Simulation summary

* ordered W0.5Mo0.5 (Cmmm): GGA-PBE density of states within about 0.2 eV of the Fermi level 0.536 states/eV per atom, mean Fermi velocity 7.700 10⁵ m/s
* TaWS4 (P-6m2): DFT-LDA density of states within about 0.2 eV of the Fermi level 0.391 states/eV per atom, shear modulus (Hill average) 44.86 GPa, Young's modulus (Hill average) 110.9 GPa, elastic constant C11 239.2 GPa, elastic constant C12 68.57 GPa, elastic constant C13 11.52 GPa
* AuAg3In2 (P-6m2), +3.6% biaxial strain in the (0001) plane, other dimensions held: PBEsol+D3(BJ) density of states within about 0.2 eV of the Fermi level 0.239 states/eV per atom
* VTiC2 (P-6m2): GGA-PBEsol density of states within about 0.2 eV of the Fermi level 0.437 states/eV per atom, mean Fermi velocity 4.621 10⁵ m/s